DFT results

monoclinic HfO$_2$, substitutional Sn on the Hf site, charge -1, spin 1/2, about C1 symmetry, nucleus: Hf with 7 O at 2.06 to 2.23 Å, 4.0 Å from the atom with the most spin, mean of 2 alike | DD-PBE0 on HSE06 geometries (remark: this charge is never the stable one; the isotropic part lacks core polarization) | isotropic hyperfine coupling constant of ¹⁷⁷Hf 7.11 MHz | ¹⁷⁷Hf dipolar HFC A$_{dip}$ (A∥ = A$_{iso}$ + 2A_dip) 0.76 MHz